Calculated properties

Pd16Hf4Sc2Si7 (space group P4/mmm, #123) | LDA | shear modulus: 77 GPa | Young's modulus: 205 GPa
KZr2Nb2Ge2O (space group P4/nmm), (001) surface | r²SCAN | surface energy: 0.21 J/m2
(1 1 0)-oriented Rh2Ni surface (space group Immm, #71) | r²SCAN | work function: 5.02 eV
Tl4Sr8RhNb10ReO40 (space group P4/m) | r²SCAN | density: 6.03 g/cm³ | energy above competing phases: 22 meV/atom | cohesive energy: 6.09 eV/atom
(20-21)-oriented AlV2C MAX phase surface | r²SCAN | surface energy: 2.44 J/m2
Hf11N12 (space group R-3m, #166) | r²SCAN | volume: 11.8 Å³/atom
Al2SiO4F2 (space group Pnma, #62) | HSE06 | computed band gap: 8.07 eV
(0 0 1)-oriented Al2AuAgCu2Ni surface (space group P4/nmm, #129), spin polarization neglected | r²SCAN | work function: 4.14 eV